First-principles data

Crystal, System, Method, B-Cl distance (breaking bond) [Å], B-Cl Mayer bond order (breaking bond), H-O distance (breaking bond) [Å], H-O Mayer bond order (breaking bond), B-O distance (forming bond) [Å], B-O Mayer bond order (forming bond)
BCl3 + CH3CH2OH → BCl2OCH2CH3 + HCl protolysis transition state in the gas phase, singlet path, ωB97X-D3(BJ), 2.33, 0.55, 1.20, 0.41, 1.47, 0.96